C₁₀H₁₅N₃O₈ (P1) by LDA => theoretical direct band gap 4.198 eV
Rb₂AgLaCl₆ (Fm-3m), -1.5% (110) biaxial strain by r²SCAN => theoretical direct band gap 3.963 eV
Be₂GeSiAs₄ (I-4) by r2SCANh => theoretical direct band gap 1.849 eV
AlBrI₂ (P-1), pressurized to 8 GPa by SCAN0 => theoretical direct band gap 2.748 eV